DFT results

Crystal, Symmetry, System, Method, Average volume per atom [Å^3/atom]
AlGaIn2Se6, R3, +2% uniaxial deformation along [0001], r2SCAN, 23.6
AlB3N4, R3m, at 1.5 gigapascals, GFN1-xTB (tight binding), 7.2